Calculated properties

Crystal, Space group, System, Method, Remark, Result
FeCoPt2, P4/mmm, -, PBEsol+DMFT, -, largest lasting moment of a d shell in the paramagnet 2.682 μB; largest instantaneous moment of a d shell 2.885 μB
AgAlS2, P4_2/m, -, DFT-r2SCAN, -, bulk modulus 10 GPa
La2AsN, P4/mmm, +2.4% uniaxial strain parallel to [110], r2SCAN+D3(BJ), -, volume 24.8 Å³ per atom
Na2LiWO3F3, R3, -, DFT-PBEsol, -, volume 12.5 Å³ per atom
Y4Zn3In, R-3m, (11-20) in-plane biaxial strain of +1%, SevenNet-l3i5 (machine-learned potential), -, "energy relative to the unstrained cell 1.348 meV/atom; mean in-plane stress, positive in tension 0.881 GPa"
Ta2NbReSe8, Pmm2, -, DFT-HSE06, -, calculated band gap 0.00 eV
NbV2Si, Ama2, (100) in-plane biaxial strain of -0.5%, PET-MAD-S 1.6 (machine-learned potential), -, volume 14.0 Å³ per atom
ScAuGa, C2/m, -, TM, -, density of states within about 0.2 eV of the Fermi level 0.424 states/eV per atom
CaLa2SiO6, R-3, -, RPA@r2SCAN, -, energy of formation -3.39 eV per atom
MoAlO2, R-3m, under 16 GPa pressure, optB88-vdW, -, density of states within about 0.2 eV of the Fermi level 0.240 states/eV per atom; mean Fermi velocity 6.832 10⁵ m/s
BaSrSe2O8, P-3m1, -, DFT (LDA), doubtful, hole mass (harmonic mean over directions) 2.205 m_e
Pb2GeI6, R-3m, -, DD-RSH-CAM, -, calculated band gap 2.72 eV